Simulation summary

r2SCAN meta-GGA gives Sn3SbO8 (Immm) a reflectance difference between polarizations at 633 nm of 15 points, a mean interband contribution to Im ε between 800 and 2500 nm of 0.5, a spectrally averaged (700–1350 nm) volume-normalised absorption of a small nanosphere in water of 18.7 μm² per μm³ and a spectrally averaged (400–700 nm) volume-normalised absorption of a small nanosphere in water of 6.9 μm² per μm³.
r2SCAN meta-GGA predicts that the hafnium titanium nitride HfTi₅N₆ (C2/m) has a reflectance difference between polarizations at 633 nm of 3 points and an a* − b* of -57.
r²SCAN+rVV10 gives In₃GeO₆ (Ia3̄) a reflectance difference between polarizations at 633 nm of 0 points, a mean interband contribution to Im ε between 800 and 2500 nm of 1.0, a spectrally averaged (700–1350 nm) volume-normalised absorption of a small nanosphere in water of 38.4 μm² per μm³ and a spectrally averaged (400–700 nm) volume-normalised absorption of a small nanosphere in water of 3.7 μm² per μm³.
r2SCAN meta-GGA gives 3R-niobium disulfide a reflectance difference between polarizations at 633 nm of 9 points.
r2SCAN meta-GGA gives Ag6NiGe2O6 (P-31m) a reflectance difference between polarizations at 633 nm of 50 points, a mean interband contribution to Im ε between 800 and 2500 nm of 0.1, a spectrally averaged (700–1350 nm) volume-normalised absorption of a small nanosphere in water of 7.8 μm² per μm³ and a spectrally averaged (400–700 nm) volume-normalised absorption of a small nanosphere in water of 30.6 μm² per μm³.
r2SCAN meta-GGA gives Mo₄C₁₅O₃N₄Cl₈ (Amm2) a reflectance difference between polarizations at 633 nm of 80 points.
r2SCAN meta-GGA gives intermetallic Ca₉Pd (P3̄1m) a reflectance difference between polarizations at 633 nm of 0 points, a mean interband contribution to Im ε between 800 and 2500 nm of 23.3, a spectrally averaged (700–1350 nm) volume-normalised absorption of a small nanosphere in water of 4.9 μm² per μm³ and a spectrally averaged (400–700 nm) volume-normalised absorption of a small nanosphere in water of 81.6 μm² per μm³.
r2SCAN meta-GGA gives CaNd₅P₂S₄ (C2/m) a reflectance difference between polarizations at 633 nm of 4 points, a mean interband contribution to Im ε between 800 and 2500 nm of 6.2, a spectrally averaged (700–1350 nm) volume-normalised absorption of a small nanosphere in water of 32.5 μm² per μm³ and a spectrally averaged (400–700 nm) volume-normalised absorption of a small nanosphere in water of 10.3 μm² per μm³.
r2SCAN meta-GGA predicts that Sr3BiF4 (P4/mmm) has a reflectance difference between polarizations at 633 nm of 74 points, a mean interband contribution to Im ε between 800 and 2500 nm of 0.1, a spectrally averaged (700–1350 nm) volume-normalised absorption of a small nanosphere in water of 39.0 μm² per μm³ and a spectrally averaged (400–700 nm) volume-normalised absorption of a small nanosphere in water of 9.3 μm² per μm³.
r2SCAN meta-GGA predicts that Li3Y13O10N6 (P4/mmm) has a reflectance difference between polarizations at 633 nm of 21 points, a mean interband contribution to Im ε between 800 and 2500 nm of 7.1, a spectrally averaged (700–1350 nm) volume-normalised absorption of a small nanosphere in water of 43.9 μm² per μm³ and a spectrally averaged (400–700 nm) volume-normalised absorption of a small nanosphere in water of 10.6 μm² per μm³.
r²SCAN+rVV10 gives the rubidium silver oxide Rb₁₀Ag₃O₄ (R3̄m) a reflectance difference between polarizations at 633 nm of 36 points.
r2SCAN meta-GGA predicts that In3S4 (Fd-3m) has a reflectance difference between polarizations at 633 nm of 0 points, a mean interband contribution to Im ε between 800 and 2500 nm of 2.0, a spectrally averaged (700–1350 nm) volume-normalised absorption of a small nanosphere in water of 23.6 μm² per μm³ and a spectrally averaged (400–700 nm) volume-normalised absorption of a small nanosphere in water of 2.3 μm² per μm³.